crystal  symmetry  system  method  remark  result
Ir$_7$Fe  Fm-3m  -  PBEsol+DMFT  -  max. long-lived d moment (PM state) 1.477 Bohr magnetons; highest instantaneous on-site magnetic moment of the d electrons 2.256 Bohr magnetons
Sn$_4$Ir$_4$In$_2$Ca(001) surface  I-42m  14.5 Å thick layer  HSE06 hybrid DFT  doubtful: it includes the strain energy of another functional's geometry  surface energy 1.69 J/m²
ordered Mg$_{0.75}$Zn$_{0.25}$Se  P-43m  Te substituting for Se, sublattice concentration 1/16  SCAN0  -  theoretical max. energy gap near E$_F$ 3.986 eV; theoretical ε(lowest unoccupied) − ε(highest occupied) 3.986 eV
ordered InSe$_{0.5}$S$_{0.5}$  -  2D sheet  HSE06 hybrid DFT  -  theoretical max. energy gap near E$_F$ 2.448 eV; theoretical ε(lowest unoccupied) − ε(highest occupied) 2.448 eV
SnLaMg  P4/nmm  neutral La vacancy, 24-atom host supercell, chemical potentials taken from the elemental phases  DFT (PBEsol)  -  E$_f$ 2.35 eV
Sn$_4$Te$_5$  P-3m1  S substituting for Te (site 1 of 3), 20% S-doped  v2-sregTM  -  DOS within ~0.4 eV of E$_F$ 0.443 states/eV per atom
Ga$_8$NiCo$_3$Ba$_4$  Cm  -  r2SCAN meta-GGA  -  density ρ 6.411 g/cc; average nearest-neighbor distance 2.629 Å; lattice parameter along the a axis 8.180 Å; b 14.12 Å; lattice parameter c 6.359 Å; β angle of the conventional unit cell 108.8 degrees
ordered Mg$_{0.2}$Cd$_{0.6}$Zn$_{0.2}$Te(11-20) surface  R3m  6.8 Å thick layer  DFT-LDA  -  valence band maximum below the vacuum level 5.47 eV
Sc$_4$CSb$_2$  I4/mmm  neutral H interstitial, 35-atom simulation cell  DFT-LDA  -  DOS within ~0.4 eV of E$_F$ 0.695 states/eV per atom
MnCaAsH  P4/nmm  -  HSE06 hybrid DFT  doubtful: it includes the strain energy of another functional's geometry  formation energy from the elements -0.51 eV atom⁻¹
Mo$_5$Ta$_4$  I4/mmm  Zr substituting for Ta, sublattice concentration 1/12  HSE06 hybrid DFT  -  substitutional energy 0.84 eV
GaAlRu  Fdd2  -  WC  doubtful: it includes the strain energy of another functional's geometry  energy of mixing ΔE$_{mix}$ (reference states: RuAl$_2$ and RuGa$_2$, both in space group Fddd) -21.01 meV/atom